Computed values

optB88-vdW gives orthorhombic lanthanum nickel platinum silicide (La2Ni8PtSi) in No. 71 a density of states within about 0.4 eV of the Fermi level of 0.854 states/eV per atom.
r²SCAN+rVV10 gives cubic VCr intermetallic in No. 221 a density of states within about 0.4 eV of the Fermi level of 1.032 states/eV per atom and an energy of mixing from V and Cr in the Im-3m structure of -84.44 meV/atom.
r²SCAN predicts that orthorhombic BiSc4As2Te in No. 65 has a density of states within about 0.4 eV of the Fermi level of 0.320 states/eV per atom, a highest zone-centre vibration of the computed cell of 273.3 cm⁻¹ and an energy of mixing from Sc4Bi3Te and Sc4As3Te in the Cmmm structure of 88.70 meV/atom.
r²SCAN+SOC gives orthorhombic SrCdIn intermetallic in No. 44 a density of states within about 0.4 eV of the Fermi level of 0.387 states/eV per atom.
GGA-PBEsol predicts that monoclinic tantalum tungsten nitride (Ta5W3N8) in No. 12 has a density of states within about 0.4 eV of the Fermi level of 0.355 states/eV per atom, a shear modulus (Hill average) of 203.8 GPa, a Young's modulus (Hill average) of 517.5 GPa, a highest zone-centre vibration of the computed cell of 619.6 cm⁻¹, an energy of mixing from WN and TaN in the P63mc structure of -18.24 meV/atom and a Poisson's ratio (Hill average) of 0.270.
AM05 predicts that LaZn2HgSi in Fmm2 has a density of states within about 0.4 eV of the Fermi level of 0.298 states/eV per atom.
GGA-PBEsol predicts that orthorhombic SrHg2Al2 intermetallic in No. 69 has a density of states within about 0.4 eV of the Fermi level of 0.376 states/eV per atom and a highest zone-centre vibration of the computed cell of 248.4 cm⁻¹.
HSEsol+SOC predicts that tetragonal Ru3RhSn8 intermetallic in No. 89 (-1% biaxial strain in the (100) plane) has a density of states within about 0.4 eV of the Fermi level of 0.393 states/eV per atom, an energy relative to the unstrained cell of 3.295 meV/atom and a mean in-plane stress, positive in tension of -2.871 GPa.
rev-vdW-DF2 predicts that orthorhombic SrIrIn2 intermetallic in No. 63 has a density of states within about 0.4 eV of the Fermi level of 0.526 states/eV per atom.
AM05 predicts that La3LuLi4O4 in I4mm (on the lattice of La3LuAg4O4) has a density of states within about 0.4 eV of the Fermi level of 0.469 states/eV per atom.
GGA-PBEsol gives monoclinic Al3NPSb in No. 8 (remark: doubtful: it relaxed to a cell whose proportions differ from the given one's by over 8%) a density of states within about 0.4 eV of the Fermi level of 0.191 states/eV per atom.
GGA-PBEsol gives BaSr3Ni4Si4 in I4mm (at 3 GPa) a density of states within about 0.4 eV of the Fermi level of 0.694 states/eV per atom.